Computed values

formula & symmetry & functional & result \\
\hline
BaGe & I4$_1$/amd & r²SCAN & average imaginary part of the interband relative permittivity (800–2500 nm) 10 \\
P11H3 & Cm & r2SCAN+rVV10 & electron effective mass 0.69 mₑ \\
La$_2$CoAuC & P4/mmm & r²SCAN & colour parameter L* 78; redness (a*) -2; yellowness (b*) 7; CIELAB chroma C* 8 \\
Ca$_2$Ni$_2$Rh & Immm & r²SCAN & average imaginary part of the interband relative permittivity (800–2500 nm) 29 \\